DFT results

| formula | space group | system | method | remark | result |
|---|---|---|---|---|---|
| monoclinic ZrO2 | P21/c | Be on Zr's site, charge -1, spin 1/2, about C1 symmetry, nucleus: Zr with 7 O at 2.03 to 2.38 Å, 2.12 Å from the atom with the most spin | PBEsol on HSE06 geometries | this charge is never the stable one | CQ(⁹¹Zr) -32.9 MHz; Voronoi atomic spin population ρ -0.011 electrons |
| ordered Hf0.5Zr0.5O2 | Pc, no. 7 | Rh_Hf, polar orthorhombic phase, Hf and Zr in alternate (001) planes, charge -2, spin 1/2, about C1 symmetry, nucleus: Zr with 7 O at 1.96 to 2.29 Å, 3.49 Å from the atom with the most spin | HSE | not checked against measurements | CQ(⁹¹Zr) -42.7 MHz; quadrupolar asymmetry parameter ηQ 0.89 |